First-principles data

Task: estimate the RPBE ΔSCF on r2SCAN+rVV10 geometries result for a C atom (in C3H10AlN; bonded to 3 H and N; one of 3 alike) of reacted AlH3(NMe3) (split into C3H11AlN (on Co and Si) and H (on Co)) on uncovered (111) face of CoSi2 with a terminal silicon–cobalt–silicon trilayer (coverage 0.91 per nm²) (remark: not checked against measurements; other products may be lower; the hole is probably overscreened in this small cell).
Answer: core-level C 1s binding-energy shift (relative to C bonded to 3 H and N in gaseous AlH3(NMe3), after adding the adsorbate-free surface's work function) -0.20 eV

Task: estimate the PBEsol ΔSCF on r2SCAN+rVV10 geometries result for a C atom (in C8H18N2W; bonded to 3 H and C; one of 6 alike) of the adsorbed product of the step O-H* + O-W(NtBu)2(NMe2)* → (O)2W(NtBu)2* + HNMe2 (earlier: W(NtBu)2(NMe2)2 binds at O-H and loses NMe2 as HNMe2) on amorphous SiO2 with 4.1 OH groups/nm² (coverage 0.69 per nm²) (remark: not checked against measurements; one small patch, and a learned potential made the glass; the surface is metastable, as it has a lower form; the product may have lower forms).
Answer: core-level C 1s binding-energy shift (relative to C bonded to 3 H and C in gaseous W(NtBu)2(NMe2)2) -0.10 eV